We ran r²SCAN on La2TiIr4Ga3 (space group P-4m2) and found that its ħω_p is 2.66 eV, its square root of the mean-square Fermi velocity is 3.10 ×10⁵ m/s, its ρ0λ product is 22.5 ×10⁻¹⁶ Ω m², its lowest plasma frequency ωp is 1.99 eV, its largest principal value of ωp is 2.94 eV and its ρλ product along the best axis is 18.9 ×10⁻¹⁶ Ω m².
We ran r²SCAN on VFeNiAl (space group F-43m) and found that its ħω_p is 1.00 eV, its square root of the mean-square Fermi velocity is 1.53 ×10⁵ m/s, its ρ0λ product is 78.2 ×10⁻¹⁶ Ω m² and its charge-current spin polarization Pj is 100 %.
We ran r²SCAN on FeSn3 (space group Cmce) and found that its ħω_p is 4.09 eV, its square root of the mean-square Fermi velocity is 6.05 ×10⁵ m/s, its ρ0λ product is 21.7 ×10⁻¹⁶ Ω m², its lowest plasma frequency ωp is 3.86 eV, its largest principal value of ωp is 4.25 eV and its ρλ product along the best axis is 19.6 ×10⁻¹⁶ Ω m².
When Li2AgUSe4 (space group P2/m) is calculated with r²SCAN, the ħω_p is 1.72 eV, the square root of the mean-square Fermi velocity is 2.46 ×10⁵ m/s, the ρ0λ product is 44.5 ×10⁻¹⁶ Ω m², the lowest plasma frequency ωp is 1.16 eV, the largest principal value of ωp is 2.08 eV and the ρλ product along the best axis is 34.6 ×10⁻¹⁶ Ω m².
We ran r²SCAN on Ti4Sb2N (space group Pbam) and found that its ħω_p is 2.42 eV, its square root of the mean-square Fermi velocity is 2.46 ×10⁵ m/s, its ρ0λ product is 22.7 ×10⁻¹⁶ Ω m², its lowest plasma frequency ωp is 2.00 eV, its largest principal value of ωp is 2.90 eV and its ρλ product along the best axis is 16.5 ×10⁻¹⁶ Ω m².
When MnIn2AlSe6 (space group C2/c) is calculated with r²SCAN+rVV10, the ħω_p is 0.37 eV, the square root of the mean-square Fermi velocity is 1.39 ×10⁵ m/s, the ρ0λ product is 565 ×10⁻¹⁶ Ω m², the lowest plasma frequency ωp is 0.24 eV, the largest principal value of ωp is 0.45 eV and the ρλ product along the best axis is 355 ×10⁻¹⁶ Ω m².
We ran r²SCAN on Zr3Zn4 (space group I4/mmm) and found that its ħω_p is 4.35 eV, its square root of the mean-square Fermi velocity is 4.82 ×10⁵ m/s, its ρ0λ product is 13.7 ×10⁻¹⁶ Ω m², its lowest plasma frequency ωp is 2.62 eV, its largest principal value of ωp is 5.00 eV and its ρλ product along the best axis is 10.1 ×10⁻¹⁶ Ω m².
We ran r²SCAN on CaMgZn11 (space group C2/m) and found that its ħω_p is 5.70 eV, its square root of the mean-square Fermi velocity is 8.63 ×10⁵ m/s, its ρ0λ product is 13.9 ×10⁻¹⁶ Ω m², its lowest plasma frequency ωp is 5.11 eV, its largest principal value of ωp is 6.65 eV and its ρλ product along the best axis is 11.3 ×10⁻¹⁶ Ω m².
We ran r²SCAN on Pd7Pt3Cu2 (space group P2/m) and found that its ħω_p is 4.58 eV, its square root of the mean-square Fermi velocity is 3.12 ×10⁵ m/s, its ρ0λ product is 8.75 ×10⁻¹⁶ Ω m², its lowest plasma frequency ωp is 3.53 eV, its largest principal value of ωp is 5.83 eV and its ρλ product along the best axis is 5.99 ×10⁻¹⁶ Ω m².
We ran r²SCAN on La8Ag2Zn (space group C2/m) and found that its ħω_p is 2.56 eV, its square root of the mean-square Fermi velocity is 2.63 ×10⁵ m/s, its ρ0λ product is 21.1 ×10⁻¹⁶ Ω m², its lowest plasma frequency ωp is 2.49 eV, its largest principal value of ωp is 2.64 eV and its ρλ product along the best axis is 20.2 ×10⁻¹⁶ Ω m².
When Hf4CoGa (space group I422) is calculated with r²SCAN, the ħω_p is 2.78 eV, the square root of the mean-square Fermi velocity is 2.87 ×10⁵ m/s, the ρ0λ product is 20.4 ×10⁻¹⁶ Ω m², the lowest plasma frequency ωp is 1.82 eV, the largest principal value of ωp is 4.08 eV and the ρλ product along the best axis is 10.1 ×10⁻¹⁶ Ω m².
We ran r²SCAN on Mg13Pt2 (space group P-1) and found that its ħω_p is 5.05 eV, its square root of the mean-square Fermi velocity is 7.83 ×10⁵ m/s, its ρ0λ product is 16.2 ×10⁻¹⁶ Ω m², its lowest plasma frequency ωp is 4.40 eV, its largest principal value of ωp is 5.66 eV and its ρλ product along the best axis is 13.4 ×10⁻¹⁶ Ω m².
We ran r²SCAN on Mg3Ag6In2 (space group C2/m) and found that its ħω_p is 6.16 eV, its square root of the mean-square Fermi velocity is 9.83 ×10⁵ m/s, its ρ0λ product is 13.5 ×10⁻¹⁶ Ω m², its lowest plasma frequency ωp is 5.64 eV, its largest principal value of ωp is 6.45 eV and its ρλ product along the best axis is 12.1 ×10⁻¹⁶ Ω m².
When ordered Sr0.5Ca0.5Pd2Sn (space group P-6m2) is calculated with r²SCAN, the ħω_p is 5.62 eV, the square root of the mean-square Fermi velocity is 7.42 ×10⁵ m/s, the ρ0λ product is 12.2 ×10⁻¹⁶ Ω m², the lowest plasma frequency ωp is 3.78 eV, the largest principal value of ωp is 6.35 eV and the ρλ product along the best axis is 9.98 ×10⁻¹⁶ Ω m².
We ran r²SCAN on Ni8Pd2Cu (space group P-1) and found that its ħω_p is 5.20 eV, its square root of the mean-square Fermi velocity is 3.39 ×10⁵ m/s, its ρ0λ product is 9.56 ×10⁻¹⁶ Ω m², its lowest plasma frequency ωp is 4.93 eV, its largest principal value of ωp is 5.43 eV and its ρλ product along the best axis is 8.82 ×10⁻¹⁶ Ω m².
We ran r²SCAN on La3IrAu (space group P-1) and found that its ħω_p is 2.42 eV, its square root of the mean-square Fermi velocity is 3.05 ×10⁵ m/s, its ρ0λ product is 27.0 ×10⁻¹⁶ Ω m², its lowest plasma frequency ωp is 2.07 eV, its largest principal value of ωp is 2.61 eV and its ρλ product along the best axis is 23.1 ×10⁻¹⁶ Ω m².
When HfZnIn2 (space group P4/mmm) is calculated with r²SCAN, the ħω_p is 5.59 eV, the square root of the mean-square Fermi velocity is 9.41 ×10⁵ m/s, the ρ0λ product is 16.0 ×10⁻¹⁶ Ω m², the lowest plasma frequency ωp is 5.58 eV, the largest principal value of ωp is 5.62 eV and the ρλ product along the best axis is 15.9 ×10⁻¹⁶ Ω m².
When Y6Te3Se2 (space group R-3m) is calculated with r²SCAN+rVV10, the ħω_p is 2.15 eV, the square root of the mean-square Fermi velocity is 3.56 ×10⁵ m/s, the ρ0λ product is 41.5 ×10⁻¹⁶ Ω m², the lowest plasma frequency ωp is 1.34 eV, the largest principal value of ωp is 2.45 eV and the ρλ product along the best axis is 33.1 ×10⁻¹⁶ Ω m².
When YPb2 (space group Cmcm) is calculated with r²SCAN, the ħω_p is 5.16 eV, the square root of the mean-square Fermi velocity is 8.08 ×10⁵ m/s, the ρ0λ product is 16.0 ×10⁻¹⁶ Ω m², the lowest plasma frequency ωp is 4.40 eV, the largest principal value of ωp is 6.08 eV and the ρλ product along the best axis is 12.1 ×10⁻¹⁶ Ω m².
We ran r²SCAN on Rh2Ge3 (space group C2/m) and found that its ħω_p is 3.73 eV, its square root of the mean-square Fermi velocity is 5.02 ×10⁵ m/s, its ρ0λ product is 18.9 ×10⁻¹⁶ Ω m², its lowest plasma frequency ωp is 2.88 eV, its largest principal value of ωp is 4.18 eV and its ρλ product along the best axis is 14.5 ×10⁻¹⁶ Ω m².
When Ag7ZnF12 (space group R-3) is calculated with r²SCAN, the ħω_p is 0.77 eV, the square root of the mean-square Fermi velocity is 1.21 ×10⁵ m/s, the ρ0λ product is 106 ×10⁻¹⁶ Ω m², the lowest plasma frequency ωp is 0.74 eV, the largest principal value of ωp is 0.78 eV and the ρλ product along the best axis is 105 ×10⁻¹⁶ Ω m².
We ran r²SCAN on CoInSn (space group Fddd) and found that its ħω_p is 3.24 eV, its square root of the mean-square Fermi velocity is 3.81 ×10⁵ m/s, its ρ0λ product is 19.2 ×10⁻¹⁶ Ω m², its lowest plasma frequency ωp is 3.10 eV, its largest principal value of ωp is 3.36 eV and its ρλ product along the best axis is 17.9 ×10⁻¹⁶ Ω m².
When Y2Pt4Zn3 (space group Cmce) is calculated with r²SCAN, the ħω_p is 2.76 eV, the square root of the mean-square Fermi velocity is 3.88 ×10⁵ m/s, the ρ0λ product is 27.3 ×10⁻¹⁶ Ω m², the lowest plasma frequency ωp is 2.31 eV, the largest principal value of ωp is 2.98 eV and the ρλ product along the best axis is 23.6 ×10⁻¹⁶ Ω m².
When Sc6Pt5In (space group Cmmm) is calculated with r²SCAN, the ħω_p is 4.72 eV, the square root of the mean-square Fermi velocity is 5.33 ×10⁵ m/s, the ρ0λ product is 12.4 ×10⁻¹⁶ Ω m², the lowest plasma frequency ωp is 4.42 eV, the largest principal value of ωp is 5.13 eV and the ρλ product along the best axis is 10.6 ×10⁻¹⁶ Ω m².
When ScNi2In (space group Fm-3m) is calculated with r²SCAN, the ħω_p is 5.42 eV, the square root of the mean-square Fermi velocity is 5.39 ×10⁵ m/s and the ρ0λ product is 9.15 ×10⁻¹⁶ Ω m².
When Mg6Pd2Pt (space group P-3m1) is calculated with r²SCAN, the ħω_p is 6.33 eV, the square root of the mean-square Fermi velocity is 8.96 ×10⁵ m/s, the ρ0λ product is 11.4 ×10⁻¹⁶ Ω m², the lowest plasma frequency ωp is 6.04 eV, the largest principal value of ωp is 6.47 eV and the ρλ product along the best axis is 11.0 ×10⁻¹⁶ Ω m².
When NbNiP8 (space group P-31c) is calculated with r²SCAN, the ħω_p is 2.79 eV, the square root of the mean-square Fermi velocity is 4.33 ×10⁵ m/s, the ρ0λ product is 29.8 ×10⁻¹⁶ Ω m², the lowest plasma frequency ωp is 2.66 eV, the largest principal value of ωp is 3.03 eV and the ρλ product along the best axis is 24.3 ×10⁻¹⁶ Ω m².
We ran r²SCAN on YMg14Ga (space group P-6m2) and found that its ħω_p is 4.26 eV, its square root of the mean-square Fermi velocity is 5.95 ×10⁵ m/s, its ρ0λ product is 17.7 ×10⁻¹⁶ Ω m², its lowest plasma frequency ωp is 3.16 eV, its largest principal value of ωp is 4.71 eV and its ρλ product along the best axis is 14.7 ×10⁻¹⁶ Ω m².
When SrMg4Ge2 (space group P42/mnm) is calculated with r²SCAN, the ħω_p is 2.84 eV, the square root of the mean-square Fermi velocity is 4.56 ×10⁵ m/s, the ρ0λ product is 30.5 ×10⁻¹⁶ Ω m², the lowest plasma frequency ωp is 2.51 eV, the largest principal value of ωp is 3.00 eV and the ρλ product along the best axis is 29.4 ×10⁻¹⁶ Ω m².
We ran r²SCAN on Y3Ag (space group P4/mmm) and found that its ħω_p is 3.00 eV, its square root of the mean-square Fermi velocity is 3.29 ×10⁵ m/s, its ρ0λ product is 22.0 ×10⁻¹⁶ Ω m², its lowest plasma frequency ωp is 2.12 eV, its largest principal value of ωp is 3.35 eV and its ρλ product along the best axis is 18.2 ×10⁻¹⁶ Ω m².
When ordered Sr0.5Ca0.5AuZn (space group P-3m1) is calculated with r²SCAN, the ħω_p is 5.39 eV, the square root of the mean-square Fermi velocity is 7.03 ×10⁵ m/s, the ρ0λ product is 13.2 ×10⁻¹⁶ Ω m², the lowest plasma frequency ωp is 3.08 eV, the largest principal value of ωp is 6.24 eV and the ρλ product along the best axis is 10.2 ×10⁻¹⁶ Ω m².
When Nb5Pd2 (space group I4/mmm) is calculated with r²SCAN, the ħω_p is 5.12 eV, the square root of the mean-square Fermi velocity is 4.44 ×10⁵ m/s, the ρ0λ product is 8.96 ×10⁻¹⁶ Ω m², the lowest plasma frequency ωp is 3.71 eV, the largest principal value of ωp is 5.70 eV and the ρλ product along the best axis is 7.07 ×10⁻¹⁶ Ω m².